r2SCAN on HSE06 geometries gives substitutional Li on the Ga site complexed with a H interstitial in alpha-GaN (charge +1, spin 1, about Cs symmetry, nucleus: Ga with 4 N at 1.93 to 1.95 Å, 1.95 Å from the atom with the most spin, mean of 2 alike, the higher in isotropic coupling's size of 2 such) a C_Q(⁶⁹Ga) of 11.3 MHz and a Voronoi spin population of the atom of -0.006 electrons.

PBEsol on HSE06 geometries predicts that an O vacancy complexed with an O vacancy in β-Ga₂O₃ (charge +1, spin 1/2, on the O site with 3 Ga at a mean 1.91 Å and the O site with 3 Ga at a mean 1.87 Å, about C1 symmetry, nucleus: Ga with 5 O at 1.90 to 2.03 Å, 3.57 Å from the atom with the most spin) (remark: this charge is never the stable one) has a C_Q(⁶⁹Ga) of 28.8 MHz and a Voronoi spin population of the atom of 0.090 electrons.